Computed values

HSE06+D3(BJ) predicts that C18H12N2Se2 (No. 2) (remark: doubtful: it relaxed to a cell whose proportions differ from the given one's by over 8%) has a computed bandgap of 0.60 eV.
DFT (LDA) gives N3NbSr3 (No. 63) a computed bandgap of 0.67 eV.